First-principles data

rocksalt hafnium nitride(110) surface in Fm-3m (6.4 Å film) was studied in PET-MAD-S 1.6 (machine-learned potential), where its γ_surf equals 2.85 J/m^2.
trigonal Sn3Si5Ge4 in P31m was studied in PET-OMat-S (machine-learned potential), where its bulk modulus B equals 58 GPa.
Within r2SCAN meta-GGA, orthorhombic Ga4AlPAs4 in Imm2 is found to have a cell length a of 3.981 Å, a b lattice parameter of 19.89 Å, a cell length c of 5.620 Å, a density ρ of 4.750 g/cm3, a mean NN distance of 2.420 Å and an average distance from Ga to its 4 nearest neighbors of 2.440 Å.
orthorhombic ordered Ga0.5Al0.5N(100) surface in Pmn2_1 (9.4 Å film) was studied in DFT-LDA, where its ionisation energy equals 6.17 eV.
Within DFT (PBEsol), hexagonal Ca4Sb2Se(11-20) surface in P-6m2 (12.4 Å film) is found to have a mean NN distance of 2.909 Å, a slab thickness between the outermost nuclei of 10.12 Å and a shortest interatomic distance d_min of 2.737 Å.
Within DFT (PBEsol), the point defect S_N in trigonal Hf3CN2 in P-3m1 (1 in 8) is found to have a density of states N(E) averaged over approximately EF ± 0.4 eV of 0.264 states/eV per atom.
The (11-20) surface of CuPt-ordered InGaP2 in R3m (8.1 Å film) was studied in DFT-LDA, where its ionisation energy equals 5.51 eV.
Within RPBE+D3, the neutral point defect B_i in triclinic LaBN2 in P-1 (24-atom cell, from the pure elements) (remark: doubtful: it includes the strain energy of another functional's geometry) is found to have a formation energy of 3.63 eV.